We ran MACE-MPA-0 (machine-learned potential) on FeCu2PtNi4 [P4mm] and found that its volume is 12.0 Å³ per atom.
When Ga3PAs2 [Cm, #8] is calculated with HSE06@PBE, the calculated band gap is 1.70 eV.
We ran SCAN on Zr2MoHfSi4 [Pm, #6] and found that its formation energy is -0.68 eV per atom.
When Hf2N [P42/mnm, #136] (under biaxial strain of +1.2% in the (110) plane) is calculated with PET-OMat-S (machine-learned potential), the energy relative to the unstrained cell is 4.299 meV/atom and the mean in-plane stress, positive in tension is 3.304 GPa.
We ran PBEsol on LiHTaNbO6 [R3, #146] and found that its hole mass (harmonic mean over directions) is 1.649 m_e.
When a sheet of Zr2S3Se (on the lattice of Mo2S3Se) is calculated with PBEsol (remark: doubtful), the work function is 5.41 eV.
We ran rev-vdW-DF2 on ordered MoS0.25Se1.75 [P3m1, #156] (under biaxial strain of -1% in the (0001) plane) and found that its mean electron effective mass is 0.59 electron masses.
We ran PBE on Ba3GeO5 [I4/mcm, #140] (under biaxial strain of +1.5% in the (001) plane) and found that its lattice constant a is 7.521 Å, its lattice constant c is 11.58 Å, its density is 5.726 g/cm³, its mean distance to the nearest neighbour is 2.208 Å, its shortest distance from Ba to its first shell of neighbours is 2.653 Å and its longest distance from Ba to its first shell of neighbours is 3.128 Å. As measured, unstrained Ba3GeO5 (tetragonal) has a density of 5.79 g/cm³.